Computed values

crystal; system; theory; result
4H-SiC; P-for-C substitution (PC), 4H polytype, charge +1, C3v symmetry, atom: the defect's P, with 4 Si as neighbours; HSE06 at r2SCAN's lattice; single-atom (Einstein) wavenumber (stiffest axis, with all other atoms held) 487 cm-1
monoclinic HfO2; O-Si pair (O(i)–Si(Hf)), charge -2, at a 3-fold site of O, C1 symmetry, atom: the defect's O, with 3 Hf and 3 O as neighbours; r²SCAN; "single-atom (Einstein) wavenumber (stiffest axis, with all other atoms held) 612 cm-1; single-atom (Einstein) wavenumber (middle axis, with all other atoms held) 525 cm-1; single-atom (Einstein) wavenumber (softest axis, with all other atoms held) 353 cm-1"